Simulation summary

CuBeGaSe3 in Cm
functional: r2SCAN shifted to the HSE06 gap
long-wavelength limit of the optical refractive index n∞: 2.64
ε∞: 6.97
n(589 nm): 2.92
Δn(λ → ∞): 0.089
refractive-index anisotropy at 589 nm: 0.077
direct absorption edge (α = 1 μm⁻¹): 2.07 eV

Rb2BiScTe4 in P2/m
functional: r2SCAN shifted to the HSE06 gap + spin-orbit coupling
long-wavelength limit of the optical refractive index n∞: 3.07
ε∞: 9.44
n(589 nm): 3.94
Δn(λ → ∞): 0.521
refractive-index anisotropy at 589 nm: 1.522
direct absorption edge (α = 1 μm⁻¹): 1.47 eV

Y2AgCuO4 in P-6m2
functional: r2SCAN shifted to the HSE06 gap
long-wavelength limit of the optical refractive index n∞: 2.05
ε∞: 4.20
n(589 nm): 2.12
Δn(λ → ∞): 0.096
refractive-index anisotropy at 589 nm: 0.122
νd: 19

La6Al2SiSe14 in P3
functional: r2SCAN+rVV10 shifted to the HSE06 gap
long-wavelength limit of the optical refractive index n∞: 2.68
ε∞: 7.17
n(589 nm): 2.90
Δn(λ → ∞): 0.044
refractive-index anisotropy at 589 nm: 0.053
direct absorption edge (α = 1 μm⁻¹): 2.80 eV

C10H19N2O4P in P21
functional: r2SCAN+rVV10 shifted to the HSE06 gap
long-wavelength limit of the optical refractive index n∞: 1.57
ε∞: 2.48
n(589 nm): 1.59
Δn(λ → ∞): 0.071
refractive-index anisotropy at 589 nm: 0.074
νd: 64

Rb2PbUTe4 in P2/m
functional: r2SCAN+rVV10 shifted to the HSE06 gap
long-wavelength limit of the optical refractive index n∞: 2.61
ε∞: 6.84
n(589 nm): 3.12
Δn(λ → ∞): 0.298
refractive-index anisotropy at 589 nm: 0.766
direct absorption edge (α = 1 μm⁻¹): 1.94 eV

C4H10N2O in P21/c
functional: r2SCAN+rVV10 shifted to the HSE06 gap
long-wavelength limit of the optical refractive index n∞: 1.60
ε∞: 2.55
n(589 nm): 1.61
Δn(λ → ∞): 0.102
refractive-index anisotropy at 589 nm: 0.107
νd: 60

Rb3NiO2 in P41212
functional: r2SCAN shifted to the HSE06 gap
long-wavelength limit of the optical refractive index n∞: 1.78
ε∞: 3.16
n(589 nm): 1.83
Δn(λ → ∞): 0.056
refractive-index anisotropy at 589 nm: 0.071
direct absorption edge (α = 1 μm⁻¹): 3.37 eV

Rb2PbGeO4 in Pmmn
functional: r2SCAN shifted to the HSE06 gap
long-wavelength limit of the optical refractive index n∞: 1.85
ε∞: 3.41
n(589 nm): 1.90
Δn(λ → ∞): 0.051
refractive-index anisotropy at 589 nm: 0.062
νd: 24

Fr2NaScI6 in Fm-3m
functional: r2SCAN+rVV10 shifted to the HSE06 gap
long-wavelength limit of the optical refractive index n∞: 1.96
ε∞: 3.86
n(589 nm): 2.05
νd: 15
direct absorption edge (α = 1 μm⁻¹): 3.54 eV
calculated energy difference ΔE (absorption onset minus band gap): 0.16 eV

GdErCl6 in C2
functional: r2SCAN+rVV10 shifted to the HSE06 gap
long-wavelength limit of the optical refractive index n∞: 1.70
ε∞: 2.90
n(589 nm): 1.72
Δn(λ → ∞): 0.030
refractive-index anisotropy at 589 nm: 0.032
νd: 46

Na3WO3F3 in R3
functional: r2SCAN shifted to the HSE06 gap
long-wavelength limit of the optical refractive index n∞: 1.64
ε∞: 2.68
n(589 nm): 1.66
Δn(λ → ∞): 0.142
refractive-index anisotropy at 589 nm: 0.155
νd: 40

La2ScTiO6 in P21/c
functional: r2SCAN+U shifted to the HSE06 gap
long-wavelength limit of the optical refractive index n∞: 2.17
ε∞: 4.72
n(589 nm): 2.30
Δn(λ → ∞): 0.024
refractive-index anisotropy at 589 nm: 0.052
direct absorption edge (α = 1 μm⁻¹): 2.37 eV

Ac3Ga5SnO14 in P321
functional: r2SCAN shifted to the HSE06 gap
long-wavelength limit of the optical refractive index n∞: 1.86
ε∞: 3.48
n(589 nm): 1.89
Δn(λ → ∞): 0.015
refractive-index anisotropy at 589 nm: 0.015
νd: 46

CaAgSF in P4/nmm
functional: r2SCAN shifted to the HSE06 gap
long-wavelength limit of the optical refractive index n∞: 2.27
ε∞: 5.13
n(589 nm): 2.42
Δn(λ → ∞): 0.017
refractive-index anisotropy at 589 nm: 0.027
direct absorption edge (α = 1 μm⁻¹): 2.34 eV

Ba3Sc2S6 in I4/mmm
functional: r2SCAN+rVV10 shifted to the HSE06 gap
long-wavelength limit of the optical refractive index n∞: 2.30
ε∞: 5.28
n(589 nm): 2.45
Δn(λ → ∞): 0.050
refractive-index anisotropy at 589 nm: 0.093
direct absorption edge (α = 1 μm⁻¹): 2.85 eV

Ba3VBS7 in Pnma
functional: r2SCAN+rVV10 shifted to the HSE06 gap
long-wavelength limit of the optical refractive index n∞: 2.35
ε∞: 5.50
n(589 nm): 2.56
Δn(λ → ∞): 0.117
refractive-index anisotropy at 589 nm: 0.161
direct absorption edge (α = 1 μm⁻¹): 2.41 eV

NaTl2InCl4 in P2/m
functional: r2SCAN+rVV10 shifted to the HSE06 gap
long-wavelength limit of the optical refractive index n∞: 2.09
ε∞: 4.37
n(589 nm): 2.29
Δn(λ → ∞): 0.022
refractive-index anisotropy at 589 nm: 0.048
direct absorption edge (α = 1 μm⁻¹): 2.19 eV

Ca2InIrO6 in P21/c
functional: r2SCAN shifted to the HSE06 gap
long-wavelength limit of the optical refractive index n∞: 2.45
ε∞: 6.00
n(589 nm): 2.46
Δn(λ → ∞): 0.156
refractive-index anisotropy at 589 nm: 0.483
direct absorption edge (α = 1 μm⁻¹): 1.44 eV

LuSAt in Pmmn
functional: r2SCAN+rVV10 shifted to the HSE06 gap
long-wavelength limit of the optical refractive index n∞: 2.30
ε∞: 5.29
n(589 nm): 2.44
Δn(λ → ∞): 0.147
refractive-index anisotropy at 589 nm: 0.186
νd: 12

Na2InVBr6 in P1
functional: r2SCAN+U+rVV10 shifted to the HSE06 gap
long-wavelength limit of the optical refractive index n∞: 2.18
ε∞: 4.74
n(589 nm): 1.85
Δn(λ → ∞): 0.258
refractive-index anisotropy at 589 nm: 0.363
direct absorption edge (α = 1 μm⁻¹): 1.36 eV

C11H9Cl2N3O4 in P-1
functional: r2SCAN+rVV10 shifted to the HSE06 gap
long-wavelength limit of the optical refractive index n∞: 1.84
ε∞: 3.40
n(589 nm): 2.10
Δn(λ → ∞): 0.564
refractive-index anisotropy at 589 nm: 0.881
direct absorption edge (α = 1 μm⁻¹): 2.17 eV

Na5NpO6 in C2/m
functional: r2SCAN shifted to the HSE06 gap
long-wavelength limit of the optical refractive index n∞: 1.86
ε∞: 3.46
n(589 nm): 1.92
Δn(λ → ∞): 0.007
refractive-index anisotropy at 589 nm: 0.004
νd: 20

Na6Be8O11 in P-1
functional: r2SCAN shifted to the HSE06 gap
long-wavelength limit of the optical refractive index n∞: 1.56
ε∞: 2.43
n(589 nm): 1.57
Δn(λ → ∞): 0.018
refractive-index anisotropy at 589 nm: 0.019
νd: 58